Compound & Case & Method & Remark & Shortest bond length Cl-Ru (to the surface) [Å] & Longest bond length Cl-Ru (to the surface) [Å] & Height above the adsorbate-free surface's top heavy atom [Å] \\
\hline
Ru(0001) surface with a 1/4 ML p(2×2) oxygen adlayer in hcp hollow sites & Cl atom (bonded to 3 Ru of the surface; one of 2 alike) of reacted GeCl4 (split into Cl2Ge (on O and Ru) and 2 × Cl (on Ru)), coverage 0.99 per nm² & r2SCAN+rVV10 & other products may be lower & 2.44 & 2.52 & 0.8 \\